Calculated properties

Crystal & Symmetry & Functional & Result \\
\hline
Ga₄SnSb₂Se & I-4, No. 82 & HSE06 & theoretical E_g (direct) 0.50 eV \\
Y₅Ga₃ & P6₃/mcm, No. 193 & r²SCAN & crystallographic density D_x 5.11 g/cm^3; ΔE vs. competing phases 29 meV per atom; energy of cohesion 4.24 eV atom⁻¹; density of states at the Fermi energy 0.90 per eV per atom \\